DFT results

wurtzite ZnO, complex formed by a N-on-O substitution and a S-on-O substitution, charge +2, spin 1/2, about C1 symmetry, nucleus: Zn with 3 O at 1.92 to 1.95 Å and 1 S at 2.33 Å, 3.24 Å from the atom with the most spin by DD-PBE0 on HSE06 geometries (remark: the isotropic part lacks core polarization) -> ⁶⁷Zn Fermi contact parameter a -5.64 MHz, ⁶⁷Zn anisotropic hyperfine constant b (A∥ = a + 2b) 0.80 MHz